First-principles data

## MnAl<sub>2</sub>O<sub>4</sub> spinel (Fd-3m, No. 227)
r²SCAN+U, quasi-harmonic to first order results
r2SCAN+U mean linear CTE at 300 K: 5.7 ppm/K
r²SCAN+U average coefficient of linear thermal expansion between 300 and 1000 K: 7.6 ppm/K
average Grüneisen parameter at 300 K (r2SCAN+U): 1.16
isochoric thermal pressure coefficient γ<sub>V</sub> at 300 K from r2SCAN with a Hubbard U correction: 3.35 MPa/K
measured: linear thermal expansion coefficient = 8 10⁻⁶/K (273 to 973 K)

## MgMnF<sub>6</sub> (R-3, No. 148)
r²SCAN+U, quasi-harmonic to first order results
r2SCAN+U mean linear CTE at 300 K: 24.1 ppm/K
average Grüneisen parameter at 300 K (r2SCAN+U): 0.68
isochoric thermal pressure coefficient γ<sub>V</sub> at 300 K from r2SCAN with a Hubbard U correction: 1.86 MPa/K
thermal expansion coefficient along the a axis at 300 K (r2SCAN+U): 34.8 ppm/K
r2SCAN+U linear CTE along b at 300 K: 34.8 ppm/K
α<sub>c</sub> (300 K, r²SCAN+U): 2.8 ppm/K

## MnZrO3 (R3c)
r²SCAN+U, quasi-harmonic to first order results
r2SCAN+U mean linear CTE at 300 K: 6.9 ppm/K
r²SCAN+U average coefficient of linear thermal expansion between 300 and 1000 K: 8.1 ppm/K
average Grüneisen parameter at 300 K (r2SCAN+U): 1.31
isochoric thermal pressure coefficient γ<sub>V</sub> at 300 K from r2SCAN with a Hubbard U correction: 3.56 MPa/K

## Ni<sub>2</sub>SbAsO<sub>6</sub> (P-1, No. 2)
r²SCAN+U+rVV10, quasi-harmonic to first order results
r2SCAN+U mean linear CTE at 300 K: 8.6 ppm/K
r²SCAN+U average coefficient of linear thermal expansion between 300 and 1000 K: 10.0 ppm/K
average Grüneisen parameter at 300 K (r2SCAN+U): 1.08
isochoric thermal pressure coefficient γ<sub>V</sub> at 300 K from r2SCAN with a Hubbard U correction: 3.16 MPa/K